First-principles data

TbN (Fm-3m) by r2SCAN -> average vF 1.480 10⁵ m/s, max. atomic spin moment ms 5.897 μ_B [lab value: ordered moment = 7 μB (rock salt, for Tb)]